Simulation summary

Calculations on a (100)-oriented MgGa2S4 surface in C2/c (S-terminated, with a half-occupied layer of S, S, Ga, 2 Ga, a half-occupied layer of S and 2 S beneath) with r²SCAN yield an average surface stress (f_xx + f_yy)/2 (positive in tension) of 0.2 N/m.

With r²SCAN, we obtain for a self-trapped hole in ordered ZnSe0.75S0.25 in P-43m (remark: no self-trapped carrier was found) a self-trapping energy of 0.00 eV.